Calculated properties

ordered Zr3Se1.5S0.5 (space group #38) | OFR2 (remark: doubtful: it includes the strain energy of another functional's geometry) | excess enthalpy over a mechanical mixture of I4/mmm Zr3Se2 and I4/mmm Zr3S2 8.564 meV/atom